First-principles data

With SCAN, we obtain for rhombohedral Cu$_{6}$Ge (R$\bar{3}$m, #166) (remark: doubtful: it includes the strain energy of another functional's geometry) an E$_{form}$ of 0.0 eV per atom. Calculations on Cd2Al2O5 (R3m) with HSE06 yield an E$_{form}$ of -2.0 eV per atom. With RPA@PBEsol, we obtain for orthorhombic NiCoRhV (Pmmm, #47) (remark: doubtful: it includes the strain energy of another functional's geometry) an E$_{form}$ of -0.2 eV per atom. With rVV10, we obtain for triclinic C$_{16}$H$_{22}$Br$_{6}$F$_{2}$P$_{2}$Sn (P$\bar{1}$, #2) an E$_{form}$ of -0.4 eV per atom. With PET-OMat-S (machine-learned potential), we obtain for monoclinic Hg$_{2}$Cd$_{3}$MgTe$_{6}$ (C2, #5) an E$_{form}$ of -0.4 eV per atom. With MS-B86bl, we obtain for Mo3Au2 (I4/mmm) an E$_{form}$ of 0.1 eV per atom. Calculations on BaCaCdP2 (Cmc21) with PBEsol yield an E$_{form}$ of -1.0 eV per atom. With PBEsol, we obtain for tetragonal CuAg$_{4}$CoW$_{2}$ (P4/mmm, #123) an E$_{form}$ of 0.8 eV per atom. With LDA, we obtain for Zr5Pt4Au (P4/mmm) (remark: doubtful: it includes the strain energy of another functional's geometry) an E$_{form}$ of -0.9 eV per atom. With PET-OMat-S (machine-learned potential), we obtain for monoclinic CdAg$_{2}$SiSe$_{2}$Te$_{2}$ (Pm, #6) an E$_{form}$ of -0.3 eV per atom. Calculations on monoclinic ordered Mg$_{0.5}$Cd$_{0.25}$Zn$_{0.25}$Te (Pm, #6) with HSE06 yield an E$_{form}$ of -0.8 eV per atom. With PBEsol, we obtain for orthorhombic ordered CdSe$_{0.125}$Te$_{0.875}$ (Pmm2, #25) an E$_{form}$ of -0.4 eV per atom. Calculations on Y3IrCuNiAl3 (P-62m) with PBEsol yield an E$_{form}$ of -0.6 eV per atom. With BEEF-vdW, we obtain for Hg2SnBi5 (Cm) (remark: doubtful: it includes the strain energy of another functional's geometry) an E$_{form}$ of 0.2 eV per atom. Calculations on NaBaCdAs (P4/nmm) with PBEsol yield an E$_{form}$ of -0.4 eV per atom. Calculations on Mn2Ni3Au3 (Pmmm) with MACE-MPA-0 (machine-learned potential) yield an E$_{form}$ of 0.0 eV per atom.